Calculated properties

Calculations on gaseous Zr(OMe)4(PH3) (name: tetramethoxo(phosphine)zirconium) with G0W0@ωB97X-D3(BJ)//ωB97X-D3(BJ) (remark: not checked against measurements) yield an IE of occupied level 13, numbered from the top with degenerate levels merged of 15.1 eV, an IE of occupied level 14, numbered from the top with degenerate levels merged of 21.4 eV, an IE of occupied level 15, numbered from the top with degenerate levels merged of 21.4 eV, an IE of occupied level 16, numbered from the top with degenerate levels merged of 29.4 eV and an IE of occupied level 17, numbered from the top with degenerate levels merged of 36.9 eV.

With G0W0@ωB97X-D3(BJ)//ωB97X-D3(BJ), we obtain for gaseous FeF3 (name: iron trifluoride) (remark: not checked against measurements) an IE of occupied level 13, numbered from the top with degenerate levels merged of 36.9 eV.

Calculations on gaseous SiF4(NMe3) (name: tetrafluoro(trimethylamine)silicon) with G0W0@ωB97X-D3(BJ)//ωB97X-D3(BJ) (remark: not checked against measurements) yield an IE of occupied level 13, numbered from the top with degenerate levels merged of 21.3 eV, an IE of occupied level 14, numbered from the top with degenerate levels merged of 24.1 eV, an IE of occupied level 15, numbered from the top with degenerate levels merged of 30.1 eV, an IE of occupied level 16, numbered from the top with degenerate levels merged of 36.0 eV and an IE of occupied level 17, numbered from the top with degenerate levels merged of 37.2 eV.

Calculations on gaseous IrCl(CO)3 (name: tricarbonylchloroiridium) with G0W0@ωB97X-D3(BJ)//ωB97X-D3(BJ) (remark: not checked against measurements) yield an IE of occupied level 13, numbered from the top with degenerate levels merged of 19.7 eV, an IE of occupied level 14, numbered from the top with degenerate levels merged of 20.1 eV, an IE of occupied level 15, numbered from the top with degenerate levels merged of 20.6 eV, an IE of occupied level 16, numbered from the top with degenerate levels merged of 23.7 eV, an IE of occupied level 17, numbered from the top with degenerate levels merged of 35.3 eV and an IE of occupied level 18, numbered from the top with degenerate levels merged of 36.3 eV.

Calculations on gaseous Ge(OH)(Me-amd) (name: (N,N'-dimethylacetamidinato)(hydroxo)germanium) with G0W0@ωB97X-D3(BJ)//ωB97X-D3(BJ) yield an IE of occupied level 13, numbered from the top with degenerate levels merged of 16.1 eV, an IE of occupied level 14, numbered from the top with degenerate levels merged of 16.1 eV, an IE of occupied level 15, numbered from the top with degenerate levels merged of 16.6 eV, an IE of occupied level 16, numbered from the top with degenerate levels merged of 17.0 eV and an IE of occupied level 17, numbered from the top with degenerate levels merged of 18.1 eV.

Calculations on gaseous SeOBr (name: bromooxoselenium) with G0W0@ωB97X-D3(BJ)//ωB97X-D3(BJ) (remark: not checked against measurements) yield an IE of occupied level 13, numbered from the top with degenerate levels merged of 25.2 eV, an IE of occupied level 14, numbered from the top with degenerate levels merged of 30.6 eV and an IE of occupied level 15, numbered from the top with degenerate levels merged of 31.5 eV.

Calculations on gaseous V(OiPr)3 (name: triisopropoxovanadium) with G0W0@ωB97X-D3(BJ)//ωB97X-D3(BJ) (remark: not checked against measurements) yield an IE of occupied level 13, numbered from the top with degenerate levels merged of 13.8 eV, an IE of occupied level 14, numbered from the top with degenerate levels merged of 14.7 eV, an IE of occupied level 15, numbered from the top with degenerate levels merged of 15.2 eV, an IE of occupied level 16, numbered from the top with degenerate levels merged of 15.6 eV, an IE of occupied level 17, numbered from the top with degenerate levels merged of 16.0 eV and an IE of occupied level 18, numbered from the top with degenerate levels merged of 16.4 eV.

Calculations on gaseous BH(NMe2) (name: (dimethylamido)hydridoboron) with G0W0@ωB97X-D3(BJ)//ωB97X-D3(BJ) (remark: not checked against measurements) yield an IE of occupied level 13, numbered from the top with degenerate levels merged of 23.5 eV and an IE of occupied level 14, numbered from the top with degenerate levels merged of 28.5 eV.

Calculations on gaseous VO(OMe)2 (name: dimethoxooxovanadium) with G0W0@ωB97X-D3(BJ)//ωB97X-D3(BJ) (remark: not checked against measurements) yield an IE of occupied level 13, numbered from the top with degenerate levels merged of 16.1 eV, an IE of occupied level 14, numbered from the top with degenerate levels merged of 22.3 eV, an IE of occupied level 15, numbered from the top with degenerate levels merged of 27.5 eV and an IE of occupied level 16, numbered from the top with degenerate levels merged of 30.6 eV.

Calculations on gaseous Pt(CO)2(NMe3) (name: dicarbonyl(trimethylamine)platinum) with G0W0@ωB97X-D3(BJ)//ωB97X-D3(BJ) (remark: not checked against measurements) yield an IE of occupied level 13, numbered from the top with degenerate levels merged of 16.8 eV, an IE of occupied level 14, numbered from the top with degenerate levels merged of 17.1 eV, an IE of occupied level 15, numbered from the top with degenerate levels merged of 18.3 eV, an IE of occupied level 16, numbered from the top with degenerate levels merged of 18.6 eV, an IE of occupied level 17, numbered from the top with degenerate levels merged of 20.6 eV and an IE of occupied level 18, numbered from the top with degenerate levels merged of 23.7 eV.

With G0W0@ωB97X-D3(BJ)//ωB97X-D3(BJ), we obtain for gaseous AlH(NHtBu) (name: (tert-butylamido)hydridoaluminium) (remark: not checked against measurements) an IE of occupied level 13, numbered from the top with degenerate levels merged of 15.7 eV, an IE of occupied level 14, numbered from the top with degenerate levels merged of 16.1 eV, an IE of occupied level 15, numbered from the top with degenerate levels merged of 18.4 eV, an IE of occupied level 16, numbered from the top with degenerate levels merged of 22.4 eV, an IE of occupied level 17, numbered from the top with degenerate levels merged of 24.0 eV and an IE of occupied level 18, numbered from the top with degenerate levels merged of 27.2 eV.

Calculations on gaseous Ni(CO)3(OH2) (name: aquatricarbonylnickel) with G0W0@ωB97X-D3(BJ)//ωB97X-D3(BJ) (remark: not checked against measurements) yield an IE of occupied level 13, numbered from the top with degenerate levels merged of 34.6 eV.

With G0W0@ωB97X-D3(BJ)//ωB97X-D3(BJ), we obtain for gaseous MoF4(NH2) (name: amidotetrafluoromolybdenum) (remark: not checked against measurements) an IE of occupied level 13, numbered from the top with degenerate levels merged of 35.3 eV, an IE of occupied level 14, numbered from the top with degenerate levels merged of 36.1 eV and an IE of occupied level 15, numbered from the top with degenerate levels merged of 36.9 eV.

Calculations on gaseous SnHEt2 (name: diethylhydridotin) with G0W0@ωB97X-D3(BJ)//ωB97X-D3(BJ) (remark: not checked against measurements) yield an IE of occupied level 13, numbered from the top with degenerate levels merged of 15.5 eV, an IE of occupied level 14, numbered from the top with degenerate levels merged of 15.8 eV, an IE of occupied level 15, numbered from the top with degenerate levels merged of 20.1 eV and an IE of occupied level 16, numbered from the top with degenerate levels merged of 24.0 eV.

Calculations on gaseous Nb(SiMe3)F4 (name: tetrafluoro(trimethylsilyl)niobium) with G0W0@ωB97X-D3(BJ)//ωB97X-D3(BJ) (remark: not checked against measurements) yield an IE of occupied level 13, numbered from the top with degenerate levels merged of 15.9 eV, an IE of occupied level 14, numbered from the top with degenerate levels merged of 16.2 eV, an IE of occupied level 15, numbered from the top with degenerate levels merged of 16.3 eV, an IE of occupied level 16, numbered from the top with degenerate levels merged of 16.3 eV, an IE of occupied level 17, numbered from the top with degenerate levels merged of 16.6 eV and an IE of occupied level 18, numbered from the top with degenerate levels merged of 17.2 eV.

With G0W0@ωB97X-D3(BJ)//ωB97X-D3(BJ), we obtain for gaseous Sc(NMe2)3 (name: tris(dimethylamido)scandium) (remark: not checked against measurements) an IE of occupied level 13, numbered from the top with degenerate levels merged of 26.6 eV and an IE of occupied level 14, numbered from the top with degenerate levels merged of 37.4 eV.